First-principles data

Compound  Symmetry  Case  Theory  Remark  Result
a-InZnO (In:Zn = 1:1)  -  H atom (of a hydroxyl; nearest O at 0.974 and 2.02 Å; its O has Zn at 2.04 Å (which has 4 O), Zn at 2.11 Å (5 O), Zn at 2.14 Å (4 O)) at interstitial H (charge -1; as a hydroxyl; nearest metals Zn at 2.4 Å, Zn at 2.5 Å, Zn at 2.6 Å, Zn at 2.8 Å and In at 3.3 Å)  LAK on r2SCAN geometries  such values missed their lab check, which had only other elements; a learned potential made the glass; it may ionize in a larger cell; metals trap two of the electrons, and in HSE06 such forms are almost never as stable as charge +1  ²H quadrupolar coupling constant (C_Q) 0.271 MHz; EFG asymmetry parameter η 0.04
SiH4* → SiH3* + H* on the Si-terminated NbSi2(10-12) surface with 3.9 N(CH3)2/nm² preadsorbed  -  cell cross-section 1.53 nm^2  rev-vdW-DF2  the layer rearranges into a higher form than its reference, and a lower one may exist  breaking Si-H bond distance at the TS 1.98 angstrom; magnitude of the imaginary frequency at the transition state in the rigid-slab approximation 225 cm-1; net charge on the adsorbate at the saddle point (Bader partitioning) -0.64 e; ZPVE correction to the forward barrier height -0.03 eV
hydroxylated m-HfO2(-111) surface with 2.3 nm⁻² terminal and 2.3 nm⁻² bridging OH  -  reaction O-H* + NbCl5 → O-NbCl4* + HCl (first ligand exchange), slab area 1.31 nm² per cell  r2SCAN+rVV10  this method missed its lab check on barriers; other bonds change too; the saddle covers only part of the step  activation energy from the adsorbed state 0.86 eV; relative energy of the TS (separated reactants = 0) -2.17 eV; reverse barrier from an intermediate 0.35 eV
single Al adatom at a square-microfacet (A-type) step on the Hf(0001) surface  -  -  DFT (PBEsol)  -  d(Hf)_min at the bottom of the step 2.81 angstrom; absolute value of the Hirshfeld magnetic moment at the step's foot 0.00 μ_B
diamond cubic silicon  Fd-3m, cubic  Zn-Cr pair (Zn_Si–Cr_i), charge -1, spin 5/2, about C3v symmetry, nucleus: Si with 4 Si at 2.36 Å, 4.53 Å from the atom with the most spin, mean of 3 alike  r2SCAN on HSE06 geometries  -  site spin magnetisation (Voronoi-cell integration) 0.009 electrons
Nb diffusion along the Σ17 (530)[001] symmetric tilt grain boundary in bcc Mo  -  -  RPBE  the same calculation in r2SCAN missed its lab check; may depend on the cell's width  activation energy in the easiest direction minus the bulk value -1.08 eV; activation energy in the easiest direction minus the bulk value, plus the segregation energy -1.25 eV
a-InGaO (In:Ga = 1:1)  -  In atom (neighbours O at 2.09, 2.10, 2.14, 2.21 and 2.30 Å; nearest metal Ga at 3.13 Å; 2.06 Å from the defect) at an O vacancy (charge +1; the missing O was bonded to 1 In and 2 Ga; nearest metals Ga at 1.6 Å, In at 2.1 Å, Ga at 2.8 Å, In at 3.4 Å and Ga at 3.5 Å)  LAK on r2SCAN geometries  a learned potential made the glass  spin-up minus spin-down s-electron count in the atomic PAW sphere 0.027 electrons; on-site p spin magnetisation within the PAW radius 0.029 electrons; d-orbital spin population in the atom's PAW sphere 0.013 electrons
In2O3 (amorphous)  -  O atom (bonded to 4 In; 2.85 Å from the defect) at interstitial H (charge -1; as a hydroxyl; nearest metals In at 2.6 Å, In at 2.7 Å, In at 2.7 Å, In at 2.7 Å and In at 2.9 Å)  DFT (r2SCAN)  not checked against measurements; a learned potential made the glass; it may ionize in a larger cell; metals trap two of the electrons, and in HSE06 such forms are almost never as stable as charge +1; without the cell's charged background, about 0.2 eV higher per unit of positive charge; with the core hole its sign may differ  initial-state O 1s core-level binding energy shift relative to the O average in the defect-free film 0.01 eV; O 1s binding energy shift in the initial-state approximation, relative to the same atom without the defect 0.04 eV